Q: What does r²SCAN molecular dynamics give for the recoil ejection of H from the surface of H-terminated Si(111) (one H per surface Si) after addition of 3.5 HCl per nm² (one trajectory with 4.468 eV imparted along the outward normal to H lying 0.20 Å below the uppermost atom and held to the surface by 1 H-Si bond, 1.15 nm² surface cell at 0 K)?
A: The kinetic energy of the H along the normal (at 1.88 fs) is 3.81 eV, the kinetic energy of the H along the normal (at 4.04 fs) is 2.43 eV, the kinetic energy of the H along the normal (at 6.77 fs) is 1.19 eV, the kinetic energy of the H along the normal (at 10.32 fs) is 0.61 eV and the kinetic energy of the H along the normal (at 16.21 fs) is 0.30 eV.